LDA run on W₂Mo₂S₃Te₅ (Pm) (remark: doubtful: it includes the strain energy of another functional's geometry) finished: formation energy = -0.47 eV atom⁻¹
PBEsol run on Cu₂Mn₂AsBi (P4mm) finished: formation energy = 0.24 eV atom⁻¹